Simulation summary

Task: estimate the PBE result for zinc-blende AlP in F-43m.
Answer: Hill-averaged Poisson ratio 0.259, empirical Vickers hardness estimate 7.132 GPa, aggregate compressional wave velocity V_P 7.940 km/s, v_t (polycrystal) 4.527 km/s and elastic Debye temperature θ_D 544.0 K
In the lab, it shows a Knoop hardness of 500 kgf/mm² (zincblende, 300 K) and a Debye temperature of 687 K (300 K).

Q: What does r²SCAN give for diamond cubic Si in Fd-3m?
A: The Hill-averaged Poisson ratio is 0.214, the empirical Vickers hardness estimate is 10.48 GPa, the aggregate compressional wave velocity V_P is 9.067 km/s, the v_t (polycrystal) is 5.472 km/s and the elastic Debye temperature θ_D is 662.2 K.
When it is measured, the Poisson's ratio is 0.23 (substrate), the microindentation hardness is 11.27 GPa, the longitudinal speed of sound is 8.929 km/s (298 K, quasi-isotropic), the transverse speed of sound is 5.5 km/s and the Debye temperature is 645 K (cubic, single crystal).

Task: estimate the PBE result for cubic HfC in Fm-3m (on the lattice of NbC).
Answer: Hill-averaged Poisson ratio 0.237, aggregate compressional wave velocity V_P 6.914 km/s, v_t (polycrystal) 4.061 km/s and elastic Debye temperature θ_D 597.9 K
Experimentally, unstrained HfC (Fm-3m) has a Debye temperature of 549 K (calorimetric, per gram-atom basis, average or preferred value, low-temperature heat capacity). Experimentally, unstrained HfC (cubic, Fm-3m) has a Poisson's ratio of 0.18.

Q: What does r²SCAN give for cubic Zr2SiN4 in Fd-3m?
A: The Hill-averaged Poisson ratio is 0.253, the aggregate compressional wave velocity V_P is 8.984 km/s, the v_t (polycrystal) is 5.168 km/s and the elastic Debye temperature θ_D is 750.2 K.

Task: estimate the PBEsol result for cubic ZnRbF3.
Answer: Hill-averaged Poisson ratio 0.293, aggregate compressional wave velocity V_P 5.092 km/s, v_t (polycrystal) 2.753 km/s and elastic Debye temperature θ_D 381.0 K

Q: What does r²SCAN give for diamond-cubic Ge?
A: The Hill-averaged Poisson ratio is 0.200, the empirical Vickers hardness estimate is 8.320 GPa, the aggregate compressional wave velocity V_P is 5.284 km/s, the v_t (polycrystal) is 3.235 km/s and the elastic Debye temperature θ_D is 374.4 K.
In experiments on Ge (Fd-3m), the Poisson's ratio is 0.28, the Knoop hardness is 750 kgf/mm², the longitudinal speed of sound is 5.32 km/s, the transverse speed of sound is 3.1 km/s (293 K) and the Debye temperature is 366 K (calorimetric, low-temperature limit).

Task: estimate the PBE result for zinc-blende BSb.
Answer: Hill-averaged Poisson ratio 0.164, empirical Vickers hardness estimate 12.78 GPa, aggregate compressional wave velocity V_P 5.923 km/s, v_t (polycrystal) 3.756 km/s and elastic Debye temperature θ_D 466.3 K

Q: What does PBEsol give for LuB6 in Pm-3m?
A: The Hill-averaged Poisson ratio is 0.356.